Simulation summary

r²SCAN gives ordered Ga1.5Al0.5O3 in P-1 a first-order pressure coefficient of the electronic gap of 42.8 meV/GPa, a calculated hydrostatic deformation potential of the gap (dE_g/dlnV) of -8.01 eV, a calculated logarithmic volume derivative of the minimum direct bandgap of -7.88 eV and a hydrostatic bulk modulus of 187 GPa.
r2SCAN+U predicts that LiCeP4O12 in C2/c has a first-order pressure coefficient of the electronic gap of 1.9 meV/GPa, a calculated hydrostatic deformation potential of the gap (dE_g/dlnV) of -0.11 eV, a calculated logarithmic volume derivative of the minimum direct bandgap of -0.08 eV, a log-log slope of magnetic moment versus volume of 0.00 and a hydrostatic bulk modulus of 54.6 GPa.